compound & symmetry & method & remark & mixing energy relative to Ba2SnTiO6 and Ba2ZrTiO6 in the Amm2 structure [meV per atom] \\
\hline
Ba4ZrSnTi2O12 & Pmm2 & r2SCAN meta-GGA & doubtful: it includes the strain energy of another functional's geometry & -9.275 \\